Calculated properties

Compound; System; Theory; Remark; Areal number density of film Ti to electrode O contacts [per nm²]; Smallest interatomic separation between film-side Ti and electrode-side O [angstrom]; Mean interfacial bond length between film Ti and electrode O [angstrom]; Areal number density of film O to electrode Sr contacts [per nm²]; Smallest interatomic separation between film-side O and electrode-side Sr [angstrom]; Mean interfacial bond length between film O and electrode Sr [angstrom]
short-circuited thin-film capacitor of (001)-oriented P4mm BaTiO3 contacted by the SrO planes of two SrRuO3(001) electrodes; 17 cation planes thick, ending in TiO2, cubic perovskite SrRuO3 strained to fit the film, abrupt single-domain model, at the interface that the polarization points away from; r2SCAN+rVV10; not checked against measurements; 6.4; 1.98; 1.98; 25.4; 2.69; 2.69